First-principles data

| crystal | case | theory | remark | result |
|---|---|---|---|---|
| Al$_2$O$_3$(0001) (α phase, fluorinated, bridging F: 15.3 nm⁻²) | - | PBEsol ΔSCF on r²SCAN+rVV10 geometries | its lab check passed, but had no case like this; its calibration, in a metal, may not carry over | binding energy E$_b$ of the 2p3/2 level of interior aluminum approximately 3 Å deep (with respect to the vacuum level, aligned to one measured peak) 81.02 eV |
| bare NiAl(110) | surface Al atom (bonded to 6 Ni and 4 Al, and to Cl of the adsorbate; level with the adsorbate-free surface's top heavy atom; one of 2 alike) beside reacted SOCl2 (split into OS (on Al and Ni) and 2 × Cl (on Al and Ni)), coverage 1.08 per nm² | PBEsol ΔSCF on r²SCAN+rVV10 geometries | its lab check passed, but had no case like this; its calibration, in a metal, may not carry over; other products may be lower | Al 2p3/2 binding energy (referenced to the Fermi level, calibrated to one measured line) 72.63 eV |
| bare RuAl(110) | surface Al atom (bonded to 6 Ru, and to 2 O of the adsorbate; 0.2 Å above the adsorbate-free surface's top heavy atom) beside reacted O2 (split into 2 × O (on Al and Ru)), coverage 1.00 per nm² | r²SCAN ΔSCF on r²SCAN+rVV10 geometries | its lab check passed, but had no case like this; its calibration, in a metal, may not carry over; other products may be lower | Al 2p3/2 binding energy (referenced to the Fermi level, calibrated to one measured line) 72.47 eV |